Calculated properties

Q: What does DD-RSH-CAM give for a Pb substitutional on C (PbC) in 4H-SiC (lattice site of multiplicity 2 and Wyckoff letter b, bonded to 4 Si, bond lengths averaging 1.88 Å)?
A: The zero phonon line (electron capture at charge +1) is 2.09 eV, the relaxation energy (electron capture at charge +1) is 0.36 eV, the mean phonon energy (electron capture at charge +1) is 82 meV, the lower bound on the Huang Rhys factor (electron capture at charge +1) is 4.5, the classical barrier to nonradiative capture (electron capture at charge +1) is 2.05 eV and the emission peak if radiative (electron capture at charge +1) is 1.73 eV.